First-principles data

crystal; case; theory; remark; ionic polarization calculated from formal charges [μC/cm²]
rutile TiO2 with 1 Si for Ti in 8 formula units; (110) film clamped to the lattice of SnO2, space group P1, the ideal rutile cell's axes a ≤ b; DFT-PBEsol; "not checked against measurements; for one orientation of the dopants; the cell is polar, so this may be a frozen ferroelectric's response; undoped rutile TiO2 comes out much too soft; includes local shifts around the defects"; 14.0
cerium-alloyed rutile TiO₂ containing 3 Ce in place of Ti per 8 formula units; single SQS, zero stress, space group C2, ideal rutile axes with a ≤ b; DFT-PBEsol; "not checked against measurements; the cell is polar, so this may be a frozen ferroelectric's response; undoped rutile TiO2 comes out much too soft; includes local shifts around the defects"; 20.9
TiO₂:Al,Ta (rutile, 1 Al_Ti + 1 Ta_Ti in 8 f.u.); lowest-energy config. found, (110) film strained to match RuO₂, s.g. Cm, ideal rutile axes a ≤ b; DFT (LDA); "not checked against measurements; for one orientation of the dopants; the cell is polar, so this may be a frozen ferroelectric's response; undoped rutile TiO2 comes out much too soft; includes local shifts around the defects"; 14.2
rutile TiO₂ with 2 La_Ti and 1 V_O per 12-f.u. cell; lowest-energy configuration in the search, zero-stress geometry, symmetry P1, a ≤ b along the parent rutile axes; DFT (LDA); "not checked against measurements; the rutile cell is probably only metastable; the rutile cell is partly reconstructed; the rutile cell can't hold a distortion that may lower it; an anion lies between two sites, so this means little; the cell is polar, so this may be a frozen ferroelectric's response; undoped rutile TiO2 comes out much too soft; includes local shifts around the defects"; 32.5
perovskite SrTiO3 with 1 Zn for Ti and 2 Ta for Ti in 8 formula units; lowest arrangement found, stress-free, space group P1, pseudocubic axes a ≤ b ≤ c; DFT (LDA); "not checked against measurements; the cell is polar, so this may be a frozen ferroelectric's response; its symmetry isn't settled; omits the quantum motion that keeps real SrTiO3 non-polar; includes local shifts around the defects"; 6.7
TiO₂:Al,P (rutile, 1 Al_Ti + 1 P_Ti in 8 f.u.); lowest-energy configuration in the search, zero-stress geometry, symmetry P1, a ≤ b along the parent rutile axes; r2SCAN+rVV10; "not checked against measurements; the cell is polar, so this may be a frozen ferroelectric's response; undoped rutile TiO2 comes out much too soft; includes local shifts around the defects"; 28.5
rutile-based superlattice of TiO₂ and SnO₂ layered parallel to the (100) plane; 2 and 1 cation planes in turn, stress-free, space group Pnn2, the ideal rutile cell's axes; DFT (LDA); "not checked against measurements; the rutile cell can't hold a distortion that may lower it; functionals disagree on how polar it is; the cell is polar, so this may be a frozen ferroelectric's response; undoped rutile TiO2 comes out much too soft"; 6.6
rutile-based superlattice of TiO₂ and SnO₂ layered parallel to the (001) plane; orthorhombic Amm2, 3:3 cation planes per period, zero-stress geometry, ideal rutile frame with a ≤ b; DFT (LDA); "not checked against measurements; the cell is polar, so this may be a frozen ferroelectric's response; undoped rutile TiO2 comes out much too soft"; 6.7
(Y, Nb) co-doped BaTiO₃ perovskite (1 Y and 1 Nb on Ti sites per 8 f.u.); zero-stress geometry with Cm symmetry, lowest-energy atomic arrangement found, axes chosen so that apc ≤ bpc ≤ cpc; DFT-PBEsol; "not checked against measurements; the cell is polar, so this may be a frozen ferroelectric's response; includes local shifts around the defects"; 25.8
La-substituted rutile TiO₂ with interstitial lithium (8-f.u. supercell, 2 La_Ti, 2 Li_i); lowest arrangement found, stress-free, space group Ima2, the ideal rutile cell's axes a ≤ b; DFT (LDA); "not checked against measurements; the cell is polar, so this may be a frozen ferroelectric's response; undoped rutile TiO2 comes out much too soft; includes local shifts around the defects"; 30.3
BaTiO₃ perovskite with 2 Ta on Ti sites and 1 barium vacancy per 8 f.u.; zero-stress geometry with Cm symmetry, lowest-energy atomic arrangement found, axes chosen so that apc ≤ bpc ≤ cpc; DFT-PBEsol; "not checked against measurements; the cell is polar, so this may be a frozen ferroelectric's response; includes local shifts around the defects"; 16.9
anatase TiO₂ supercell of 8 formula units with 2 Ti replaced by B and 1 O vacancy; most favorable arrangement found, P1 symmetry, no external stress, a ≤ b in the ideal anatase frame; DFT-PBEsol; "not checked against measurements; the anatase cell is probably only metastable; the cell is polar, so this may be a frozen ferroelectric's response; includes local shifts around the defects"; 32.1
perovskite CaTiO3 with 2 Sc for Ti and 1 O vacancy in 8 formula units; lowest arrangement found, stress-free, space group P1, pseudocubic axes a ≤ b ≤ c; DFT-PBEsol; "not checked against measurements; the cell is polar, so this may be a frozen ferroelectric's response; includes local shifts around the defects"; 14.1
rutile TiO2 with 2 Al for Ti and 1 O vacancy in 16 formula units; lowest arrangement found, (110) film strained 50% of the way to the lattice of SnO2, space group Cm, the ideal rutile cell's axes a ≤ b; DFT-PBEsol; "not checked against measurements; the rutile cell can't hold a distortion that may lower it; for one orientation of the dopants; the cell is polar, so this may be a frozen ferroelectric's response; undoped rutile TiO2 comes out much too soft; includes local shifts around the defects"; 19.8
rutile TiO₂; (100) film strained 50% of the way to the lattice of SnO2, space group Pnn2, the ideal rutile cell's axes; DFT (LDA); "not checked against measurements; the cell is polar, so this may be a frozen ferroelectric's response; undoped rutile TiO2 comes out much too soft"; 31.8
(Ga, Ta) co-doped SrTiO₃ perovskite (1 Ga and 1 Ta on Ti sites per 8 f.u.); lowest arrangement found, stress-free, space group R3, pseudocubic axes a ≤ b ≤ c; r2SCAN+rVV10; "not checked against measurements; functionals disagree on whether it's polar; the cell is polar, so this may be a frozen ferroelectric's response; omits the quantum motion that keeps real SrTiO3 non-polar; includes local shifts around the defects"; 5.9
anatase TiO2 with 1 Y for Ti and 1 Ta for Ti in 16 formula units; lowest arrangement found, stress-free, space group P1, the ideal anatase cell's axes a ≤ b; DFT (LDA); "not checked against measurements; the cell is polar, so this may be a frozen ferroelectric's response; includes local shifts around the defects"; 2.5
Zr-doped SrTiO₃ perovskite (1 Zr replacing Ti per 4 f.u.); coherent (111) film in the P1 phase at 0% in-plane strain, pseudocubic frame with a ≤ b ≤ c; DFT-PBEsol; "not checked against measurements; for one orientation of the dopants; the cell is polar, so this may be a frozen ferroelectric's response; omits the quantum motion that keeps real SrTiO3 non-polar; includes local shifts around the defects"; 15.1
lutetium- and tantalum-doped TiO₂ anatase (1 Lu and 1 Ta in place of titanium in 8 formula units); most favorable arrangement found, P2 symmetry, no external stress, a ≤ b in the ideal anatase frame; r2SCAN+rVV10; "not checked against measurements; functionals disagree on whether it's polar; the cell is polar, so this may be a frozen ferroelectric's response; its symmetry isn't settled; includes local shifts around the defects"; 3.0
silicon-alloyed rutile TiO₂ containing 1 Si in place of Ti per 8 formula units; epitaxial (001) film, misfit strain +2%, C2 symmetry, a ≤ b in the ideal rutile setting; DFT-PBEsol; "not checked against measurements; functionals disagree on how polar it is; the cell is polar, so this may be a frozen ferroelectric's response; undoped rutile TiO2 comes out much too soft; includes local shifts around the defects"; 5.0
Hf-doped BaTiO₃ perovskite (6 Hf replacing Ti per 8 f.u.); one stress-free SQS supercell, P4mm symmetry, apc ≤ bpc ≤ cpc; DFT-PBEsol; "not checked against measurements; the cell is polar, so this may be a frozen ferroelectric's response; its symmetry isn't settled; includes local shifts around the defects"; 7.8
rutile TiO2 with 1 Al for Ti and 1 Ta for Ti in 8 formula units; lowest arrangement found, (101) film clamped to the lattice of MoO2, space group P1, the ideal rutile cell's axes; r2SCAN+rVV10; "not checked against measurements; for one orientation of the dopants; the cell is polar, so this may be a frozen ferroelectric's response; undoped rutile TiO2 comes out much too soft; includes local shifts around the defects"; 4.9
BaTiO₃ perovskite; (111)-oriented film under -2% biaxial strain, space group R3m, pseudocubic setting with a ≤ b ≤ c; DFT (LDA); "not checked against measurements; the cell is polar, so this may be a frozen ferroelectric's response"; 11.8
perovskite SrTiO3 with 1 W for Ti and 1 Sr vacancy in 8 formula units; lowest arrangement found, stress-free, space group R3, pseudocubic axes a ≤ b ≤ c; r2SCAN+rVV10; "not checked against measurements; the cell is polar, so this may be a frozen ferroelectric's response; omits the quantum motion that keeps real SrTiO3 non-polar; includes local shifts around the defects"; 12.6
perovskite SrTiO3 with 1 Mg for Ti and 2 La for Sr in 4 formula units; lowest arrangement found, stress-free, space group P1, pseudocubic axes a ≤ b ≤ c; DFT (LDA); "not checked against measurements; the cell is polar, so this may be a frozen ferroelectric's response; omits the quantum motion that keeps real SrTiO3 non-polar; includes local shifts around the defects"; 8.7
a (110) superlattice of perovskite SrTiO3 and BaTiO3; 2 and 2 cation planes in turn, stress-free, space group Pc, pseudocubic axes a ≤ b; DFT (LDA); "not checked against measurements; the cell is polar, so this may be a frozen ferroelectric's response; omits the quantum motion that keeps real SrTiO3 non-polar"; 13.2
TiO₂:Ca,Ta (rutile, 1 Ca_Ti + 2 Ta_Ti in 8 f.u.); lowest-energy configuration found, relaxed to zero stress, space group Cm, parent rutile axes with a ≤ b; DFT (LDA); "not checked against measurements; the cell is polar, so this may be a frozen ferroelectric's response; undoped rutile TiO2 comes out much too soft; includes local shifts around the defects"; 11.0
perovskite-type SrTiO₃ in which indium replaces 1 of the titanium atoms and fluorine replaces 1 of the oxygen atoms in 8 formula units; most stable configuration found, fully relaxed, P1 symmetry, pseudocubic a ≤ b ≤ c; DFT (LDA); "not checked against measurements; the cell is polar, so this may be a frozen ferroelectric's response; omits the quantum motion that keeps real SrTiO3 non-polar; includes local shifts around the defects"; 9.8
(La, Na) co-doped SrTiO₃ perovskite (1 La and 1 Na on Sr sites per 4 f.u.); most stable configuration found, fully relaxed, P1 symmetry, pseudocubic a ≤ b ≤ c; DFT-PBEsol; "not checked against measurements; functionals disagree on how polar it is; the soft mode is very sensitive to the pseudopotentials; the cell is polar, so this may be a frozen ferroelectric's response; omits the quantum motion that keeps real SrTiO3 non-polar; includes local shifts around the defects"; 9.2
rutile TiO₂ with 2 Ga_Ti and 1 V_O per 16-f.u. cell; lowest-energy configuration found, relaxed to zero stress, space group Cm, parent rutile axes with a ≤ b; DFT-PBEsol; "not checked against measurements; functionals disagree on how polar it is; the cell is polar, so this may be a frozen ferroelectric's response; undoped rutile TiO2 comes out much too soft; includes local shifts around the defects"; 9.5
rutile TiO₂ with 2 Ga_Ti and 1 V_O per 8-f.u. cell; lowest-energy config. found, (110) film strained to match IrO₂, s.g. P1, ideal rutile axes a ≤ b; r2SCAN+rVV10; "not checked against measurements; for one orientation of the dopants; the cell is polar, so this may be a frozen ferroelectric's response; undoped rutile TiO2 comes out much too soft; includes local shifts around the defects"; 17.7
rutile-based superlattice of TiO₂ and SiO₂ layered parallel to the (101) plane; alternating 1 and 1 cation layers, zero stress, space group P21, axes of the ideal rutile cell; r2SCAN+rVV10; "not checked against measurements; the cell is polar, so this may be a frozen ferroelectric's response; undoped rutile TiO2 comes out much too soft"; 11.2